## zirconium nitride (P63/mmc), -1% uniaxial strain along [0001]
GGA-PBEsol results
lattice constant a: 3.169 Å
lattice constant c: 5.383 Å
density: 7.464 g/cm³
mean distance to the nearest neighbour: 2.271 Å
shortest distance from N to its first shell of neighbours: 2.271 Å
longest distance from N to its first shell of neighbours: 2.271 Å
experiment: unstrained ZrN (Fm-3m): density = 7.32 g/cm³ (theoretical density)

## Al2Zr2O7 (C2/m)
r²SCAN results
remark: doubtful
lattice constant a: 7.569 Å
lattice constant b: 7.301 Å
lattice constant c: 5.233 Å
β of the conventional cell: 107.5 °
mean distance from the Zr site to its 7 nearest neighbours: 2.235 Å

## CoNiB2 (Amm2), +3% biaxial strain in the (001) plane
GGA-PBEsol results
lattice constant a: 3.062 Å
lattice constant b: 2.961 Å
lattice constant c: 7.054 Å
density: 7.231 g/cm³
mean distance to the nearest neighbour: 1.922 Å
shortest distance from B to its first shell of neighbours: 1.819 Å

## argutite (germanium dioxide)
LDA results
lattice constant a: 4.384 Å
lattice constant c: 2.872 Å
density: 6.296 g/cm³
mean distance to the nearest neighbour: 1.874 Å
experiment: a = 4.39, c = 2.86 Å (rutile), density = 6.239 g/cm³ (tetragonal, 298 K)

## ordered Ge0.9Si0.1 (R3m), -1.5% biaxial strain in the (0001) plane
GGA-PBEsol results
lattice constant a: 3.932 Å
lattice constant c: 49.11 Å
density: 5.164 g/cm³
mean distance to the nearest neighbour: 2.415 Å
shortest distance from Ge to its first shell of neighbours: 2.396 Å
longest distance from Ge to its first shell of neighbours: 2.456 Å

## MgZnPI, sheet
LDA results
lattice constant a: 4.010 Å
mean distance to the nearest neighbour: 2.466 Å
height between the outermost atoms: 4.047 Å
shortest distance from I to its first shell of neighbours: 2.846 Å
longest distance from I to its first shell of neighbours: 2.846 Å

## ordered GaSb0.25As0.75 (P-43m)
GGA-PBE results
lattice constant a: 5.885 Å
density: 5.096 g/cm³
mean distance to the nearest neighbour: 2.536 Å

## ordered GeSe0.75Te0.25 (Pm), -3.6% biaxial strain in the (001) plane
r2SCAN+rVV10 results
lattice constant a: 4.418 Å
lattice constant b: 3.752 Å
lattice constant c: 11.39 Å
density: 5.763 g/cm³
mean distance to the nearest neighbour: 2.560 Å
shortest distance from Te to its first shell of neighbours: 2.687 Å

## manganese dioxide (P42nm), +1% uniaxial strain along [110]
r²SCAN results
lattice constant a: 4.412 Å
lattice constant c: 2.848 Å
density: 5.208 g/cm³
mean distance to the nearest neighbour: 1.862 Å
shortest distance from Mn to its first shell of neighbours: 1.858 Å
longest distance from Mn to its first shell of neighbours: 1.913 Å
experiment: unstrained MnO2 (phase not stated): density = 5026 kg/m³, or 5.026 g/cm³ (298 K)

## Li2NiCo3O8 (R3m)
GGA-PBE results
lattice constant a: 5.669 Å
lattice constant c: 14.11 Å
density: 4.787 g/cm³
mean distance to the nearest neighbour: 1.877 Å
shortest distance from Li to its first shell of neighbours: 1.914 Å
longest distance from Li to its first shell of neighbours: 2.034 Å

## HfRu2NiSi4 (Pm)
r²SCAN results
lattice constant a: 6.033 Å
lattice constant b: 3.074 Å
lattice constant c: 6.188 Å
density: 7.987 g/cm³
mean distance to the nearest neighbour: 2.357 Å
β of the conventional cell: 91.75 °

## Mg2ZnO3 (Immm), -2.4% biaxial strain in the (010) plane
GGA-PBEsol results
lattice constant a: 2.925 Å
lattice constant b: 4.316 Å
lattice constant c: 8.754 Å
density: 4.869 g/cm³
mean distance to the nearest neighbour: 2.058 Å
shortest distance from Zn to its first shell of neighbours: 2.090 Å